DFT results

bare GaN(10-10), ordered monolayer of the phosphonic acid C12H11O3P (R-PO(OH)2 → RPO3H* + H*, R = biphenyl-4-yl, H* on a surface anion), 4.06 molecules per nm², 2 per cell by r²SCAN+rVV10 on rev-vdW-DF2 geometries (remark: not checked against measurements; protons moved, so the layer isn't quite the equation's product) → monolayer formation energy per molecule from the uncoated substrate and the vapor (negative values favorable) -5.32 eV